- CsFeCl4 (Pnma), neutral iron vacancy defect, 24-atom supercell: r²SCAN average nearest-neighbor outward relaxation at the defect site -0.029 Å, largest displacement magnitude among host-lattice atoms 1.326 Å
- ordered AmAs0.5P0.5 (P4/mmm): r²SCAN average volume per atom 25.3 A^3/atom
- Cu2PS4 (I-42m), arsenic substituting for phosphorus, 1 in every 8 substituted: r²SCAN energy of substitution 0.98 eV
- CuTa2O6 (Imm2), (100)-oriented surface, 11.3 Å thick film: HSEsol net spin moment 0.11 μ_B/atom
- AuCu2 (I4/mmm): GGA-PBEsol DOS within ~0.2 eV of E_F 0.310 states/eV per atom, mean Fermi speed 9.977 10⁵ m/s
- TiSi2C3 (P3m1), (11-20)-oriented surface, 7.8 Å thick film: HSE calculated minimum direct band gap 1.553 eV
- K3AuSn4 (Pmmn), neutral Sn vacancy (site 2 of 2), 32-atom cell: r²SCAN+rVV10 (remark: doubtful: the moment doesn't fit the electron count, so bands are partly filled on this k-mesh) calculated HOMO-LUMO gap 0.000 eV
- BaScAu (P4/nmm), (100)-oriented surface, 9.6 Å thick film: HSE12s+SOC (remark: doubtful: it includes the strain energy of another functional's geometry) surface energy σ 0.69 J/m^2
- GdIrIn (P31m): HSE DOS within ~0.4 eV of E_F 0.515 states/eV per atom, degree of spin polarisation around E_F 10.15 %, largest single-site spin moment (m_max) 7.125 Bohr magnetons
- BaMg4In8 (C2/m), neutral indium vacancy defect (site 1 of 4), 26-atom supercell: HSE DOS within ~0.4 eV of E_F 0.373 states/eV per atom
- In3Ga2As4Sb (R3m), zinc substituting for gallium (site 2 of 2), 1 in every 8 substituted: MACE-MPA-0 (machine-learned potential) energy of substitution 0.02 eV
- Ba2GeO4 (P2_1/m): rigid-ion Morse (force field) maximum phonon frequency at Γ (simulation cell) 864.5 cm⁻¹